Computed values

Task: estimate the r2SCAN meta-GGA result for silver antimony sulfide (Pnma).
Answer: B0 38 GPa

Q: What does r2SCAN+rVV10 give for Cu2MoSe4 (P-42m)?
A: The energy above the convex hull is 45 meV/atom, the E_coh is 3.97 eV atom⁻¹ and the crystallographic density Dx is 5.40 g/cm^3.

Task: estimate the r2SCAN meta-GGA result for Rb3Li2PbCl9 (P-3m1).
Answer: r2SCAN band gap before spin-orbit correction 0.72 eV

Task: estimate the r2SCAN meta-GGA result for Y2Ni4Al3 (Cmce).
Answer: energy width ΔE of the hyperbolic window 0.00 eV and interband ε2 averaged over 800–2500 nm 40

Q: What does r2SCAN+U give for ordered Hg0.5Zn0.5NiF4 (Cmmm)?
A: The Hg 5d orbital occupancy per atom is 9.9, the occupied Hg 5d band centre relative to the VBM is -3.87 eV, the Zn 3d orbital occupancy per atom is 10, the occupied Zn 3d band centre relative to the VBM is -3.27 eV, the Ni 3d orbital occupancy per atom is 8.1 and the occupied Ni 3d band centre relative to the VBM is -1.82 eV.

Q: What does r2SCAN meta-GGA give for Nb4FeGe3 (I4/mcm)?
A: The mean atomic volume is 15.9 Å^3/atom.

Q: What does HSE06 hybrid DFT give for NaSrBeF5 (C2/c)?
A: The computed lowest direct bandgap is 8.57 eV and the computed band gap in the presence of spin-orbit coupling is 8.57 eV.

Task: estimate the r2SCAN meta-GGA result for CaBi7Ti6O24 (P1).
Answer: mean atomic volume 12.8 Å^3/atom